First-principles data

r2SCAN+rVV10 run on a shorted capacitor of polar (Pca21) HfO2 (001) between Ti-ended TiN(111) electrodes, 8 cation planes thick, rock-salt TiN strained to fit the film, abrupt single-domain model, polarization counted from cubic fluorite, with 1/2 F added for each outermost cation at its top interface, polarized toward the top interface, at the interface that the polarization points toward (remark: not checked against measurements) finished: areal number density of film Hf to electrode Ti contacts = 26.7 per nm², shortest distance from a film hafnium atom to an electrode titanium atom = 2.83 Å, average Hf(film)–Ti(electrode) bond length = 3.33 Å